Simulation summary

Hg3CrO6 [P-1] by r²SCAN, on the structure from r²SCAN+rVV10, of the electrons alone => r2SCAN refractive index 2.324, Δn (r2SCAN) 0.302
NSF [P1] by r²SCAN, on the structure from r²SCAN+D4, of the electrons alone => r2SCAN refractive index 1.653, Δn (r2SCAN) 0.449
CaCdSi₂O₄(OH)₄ [P1] by r²SCAN, on the structure from r²SCAN+rVV10, of the electrons alone => r2SCAN refractive index 1.719, Δn (r2SCAN) 0.021
AgB₅S₈ [Imm2] by r²SCAN, on the structure from r²SCAN, of the electrons alone, at long wavelengths => r2SCAN refractive index 2.598, Δn (r2SCAN) 0.080
Ba2Cu4Zr3S10 [C2/m] by r²SCAN, on the structure from r²SCAN+rVV10, of the electrons alone => r2SCAN refractive index 2.786, Δn (r2SCAN) 0.685
SrLuCuSe₃ [Cmcm] by r²SCAN, on the structure from r²SCAN, of the electrons alone, at long wavelengths => r2SCAN refractive index 2.598, Δn (r2SCAN) 0.175
cadmoindite (cadmium thioindate) by r²SCAN, on the structure from HSE06, of the electrons alone, at long wavelengths => r2SCAN refractive index 2.521, Δn (r2SCAN) 0.000 [experiment: refractive index 2.55]
Be₂ScF₇ [C2/m] by r²SCAN, on the structure from r²SCAN, of the electrons alone => r2SCAN refractive index 1.299, Δn (r2SCAN) 0.034